First-principles data

- I4MgSn (No. 12): r²SCAN+rVV10 hole mass 14° off the ab-plane normal 0.37 m_e, effective mass of holes in the b direction 1.0 m_e, m* of holes at 14° from the a-axis 1.1 m_e
- Hf5Mg3 (No. 25): DFT (r2SCAN) electron count per formula unit in the interstitial region 0.16